Simulation summary

intermediate in the gas-phase ligand metathesis RhCl(CO)₂ + Ga(CH₃)₃ → Rh(CH₃)(CO)₂ + Ga(CH₃)₂Cl, singlet state, old and new bonds both present; ωB97X-D3(BJ); Ga-Cl bond distance (bond that forms during the reaction): 2.37 Å; gallium-chlorine bond order from Mayer analysis for the bond that the reaction forms: 0.50
transition state for the gas-phase ligand-exchange reaction GeCl₄ + Ga(CH₃)₃ → GeCl₃CH₃ + Ga(CH₃)₂Cl, singlet PES; ωB97X-D3(BJ); d(Ga–Cl) of the forming bond: 2.45 Å; Mayer bond order of the forming Ga-Cl bond: 0.38
intermediate in the gas-phase ligand metathesis RhCl₃ + Ga(CH₃)₃ → Rh(CH₃)Cl₂ + Ga(CH₃)₂Cl, singlet state, old and new bonds both present; ωB97X-D3(BJ); Ga-Cl bond distance (bond that forms during the reaction): 2.36 Å; gallium-chlorine bond order from Mayer analysis for the bond that the reaction forms: 0.44